With transition-state theory on optB88-vdW//r2SCAN+rVV10, we obtain for the reaction O-[C4H12NSi]* + HfCl4 → O-HfCl3* + [C4H12NSi]Cl* at a full inhibitor layer of bis(dimethylamino)dimethylsilane (bound by SiMe2(NMe2)2 + H* → SiC4H12N* + C2H7N; 2.0 per nm²), less one molecule per cell, on a-TiO₂ (4.1 OH/nm²) (1.46 nm² supercell, gas pressure 10 Pa) (remark: not checked against measurements; a higher saddle may lie on the way; one patch of a glass that a learned potential made; with estimated vibrations) a log10 of the rate constant of the reaction from the adsorbed state in s⁻¹ (250 °C) of -2.1.
With transition-state theory on ωB97M-V//r2SCAN+rVV10, we obtain for the reaction Ru(dmbd)(CO)2* + H2 → RuH(CO)2(dmbd·H)* on β-Si3N4(0001) with 6.0 OH and 6.0 NH per nm², carrying the product of Ru(dmbd)(CO)3 → Ru(dmbd)(CO)2* + CO (1.50 nm² supercell, gas pressure 10 Pa) (remark: not checked against measurements; a lower path may exist; the saddle may be that of another motion; the slab has a lower form) a log10 of the rate constant of the reaction from the adsorbed state in s⁻¹ (250 °C) of 5.3.
Calculations on the reaction [C4H9S]* + Hf(MeCp)2Me2 → Me* + [C4H9S]Hf(MeCp)2Me (Hf(MeCp)2Me2 = dimethylbis(methylcyclopentadienyl)hafnium) at a full inhibitor layer of butanethiol (bound by BuSH + OH* → C4H9S* + H2O; 3.3 per nm²), less one molecule per cell, on a-HfO₂ (6.7 OH/nm²) (1.19 nm² supercell, gas pressure 10 Pa) with transition-state theory on rev-vdW-DF2//r2SCAN+rVV10 (remark: not checked against measurements; one patch of a glass that a learned potential made; with estimated vibrations) yield a log10 of the rate constant of the reaction from the adsorbed state in s⁻¹ (250 °C) of -1.8.
Calculations on the reaction Ru(tmm)(CO)3 → Ru(tmm)(CO)2* + CO (Ru(tmm)(CO)3 = tricarbonyl(trimethylenemethane)ruthenium) at a full inhibitor layer of butanoic acid (bound by nPrCOOH + OH* → C4H7O2* + H2O; 3.4 per nm²), less one molecule per cell, on a-SiO₂ (4.1 OH/nm²) (1.45 nm² supercell, gas pressure 10 Pa) with transition-state theory on optB88-vdW//r2SCAN+rVV10 (remark: not checked against measurements; an unconfirmed saddle; one patch of a glass that a learned potential made; the slab has a lower form; with estimated vibrations) yield a log10 of the rate constant of the reaction from the adsorbed state in s⁻¹ (250 °C) of -2.5.
With transition-state theory on HSE06-D3(BJ)//r2SCAN+rVV10, we obtain for the reaction MoCl5 → MoCl4* + Cl* at a full inhibitor layer of ethanethiol (bound by EtSH + OH* → C2H5S* + H2O; 4.5 per nm²) on a-Al₂O₃ (7.2 OH/nm²) (1.11 nm² supercell, gas pressure 10 Pa) (remark: not checked against measurements; from a constrained structure, not a true saddle; one patch of a glass that a learned potential made; the slab has a lower form; with estimated vibrations) a log10 of the rate constant of the reaction from the adsorbed state in s⁻¹ (400 °C) of -3.1.
With transition-state theory on optB88-vdW//r2SCAN+rVV10, we obtain for the reaction N-H* + Ru(tmm)(CO)3 → N-Ru(CO)3(tmm·H)* (Ru(tmm)(CO)3 = tricarbonyl(trimethylenemethane)ruthenium) on amorphous Si₂N₂O substrate exposing 1.7 NH₂, 3.4 OH and 3.4 NH sites per square nanometer (1.18 nm² supercell, gas pressure 10 Pa) (remark: r2SCAN+rVV10 missed its lab check on sticking probabilities; a lower path may exist; its edge-sharing tetrahedra may be unusually reactive; one patch of a glass that a learned potential made; the slab has a lower form; with estimated vibrations) a log10 of the rate constant of the reaction from the adsorbed state in s⁻¹ (250 °C) of -1.0.
With transition-state theory on optB88-vdW//r2SCAN+rVV10, we obtain for the reaction Hf(NMe2)4 → Hf(NMe2)3* + NMe2* (Hf(NMe2)4 = tetrakis(dimethylamido)hafnium) at a full inhibitor layer of butyl(dimethylamino)dimethylsilane (bound by SiMe2(nBu)(NMe2) → SiC8H20N* + ½ H2; 2.0 per nm²) on bare W(110) surface (1.48 nm² supercell, gas pressure 10 Pa) (remark: not checked against measurements; with estimated vibrations) a log10 of the rate constant of the reaction from the adsorbed state in s⁻¹ (250 °C) of -18.4.
With transition-state theory on rev-vdW-DF2//r2SCAN+rVV10, we obtain for the reaction [C4H9S]* + MoCl5 → Cl* + [C4H9S]MoCl4 at a full inhibitor layer of butanethiol (bound by BuSH → C4H9S* + ½ H2; 5.7 per nm²), less one molecule per cell, on bare Ru(0001) surface (1.57 nm² supercell, gas pressure 10 Pa) (remark: not checked against measurements; from a constrained structure, not a true saddle; the adsorbed precursor is ionized, so this holds only at about one per cell; the top may be a constrained point on the way into the layer; with estimated vibrations) a log10 of the rate constant of the reaction from the adsorbed state in s⁻¹ (400 °C) of 7.3.
Calculations on the reaction Hacac → acac* + H* (by O-H scission; Hacac = acetylacetone (enol)) on bare Co(0001) surface (0.84 nm² supercell, gas pressure 10 Pa) with transition-state theory on optB88-vdW//r2SCAN+rVV10 (remark: r2SCAN+rVV10 missed its lab check on sticking probabilities; with estimated vibrations) yield a log10 of the rate constant of the reaction from the adsorbed state in s⁻¹ (250 °C) of 8.2.
Calculations on the reaction O-[C3H9Si]* + Hf(NMe2)4 → O-Hf(NMe2)3* + [C3H9Si]NMe2 (Hf(NMe2)4 = tetrakis(dimethylamido)hafnium) at a full inhibitor layer of (dimethylamino)trimethylsilane (bound by SiMe3(NMe2) + H* → SiC3H9* + C2H7N; 2.5 per nm²) on non-crystalline RuO₂ skin on Ru(0001) carrying 3.8 OH groups per nm² (native oxide of ruthenium, modelled) (1.57 nm² supercell, gas pressure 10 Pa) with transition-state theory on optB88-vdW//r2SCAN+rVV10 (remark: not checked against measurements; a structure isn't fully relaxed; an upper limit; from a constrained structure, not a true saddle; its electronic state is in doubt; one patch of a glass that a learned potential made; the true top may be higher; with estimated vibrations) yield a log10 of the rate constant of the reaction from the adsorbed state in s⁻¹ (250 °C) of -13.8.
Calculations on the reaction Ru(dmpd)2 → Ru(dmpd)* + dmpd* (with further changes of bonds; Ru(dmpd)2 = bis(2,4-dimethylpentadienyl)ruthenium) on bare C54 TiSi₂(001) surface (1.57 nm² supercell, gas pressure 10 Pa) with transition-state theory on rev-vdW-DF2//r2SCAN+rVV10 (remark: this method missed its lab check on sticking probabilities; a higher saddle may lie on the way; crowded by its periodic images; includes a rearrangement of the surface; other bonds change too; the adsorbed molecule has a nearly broken bond; the saddle may be that of another motion; the slab has a lower form; with estimated vibrations) yield a log10 of the rate constant of the reaction from the adsorbed state in s⁻¹ (250 °C) of -4.4.
With transition-state theory on optB88-vdW//r2SCAN+rVV10, we obtain for the reaction MoO2Cl2 → MoOCl2* + O* at a full inhibitor layer of methanethiol (bound by MeSH → CH3S* + ½ H2; 7.8 per nm²), less one molecule per cell, on bare Mo(110) surface (1.54 nm² supercell, gas pressure 10 Pa) (remark: not checked against measurements; a higher saddle may lie on the way; the inhibitors move aside, over an unknown barrier; with estimated vibrations) a log10 of the rate constant of the reaction from the adsorbed state in s⁻¹ (400 °C) of 12.7, a log10 of the reverse rate constant in s⁻¹ (400 °C) of 11.4 and a log10 of the forward rate per site in s⁻¹, ignoring the reverse reaction (400 °C) of 4.2.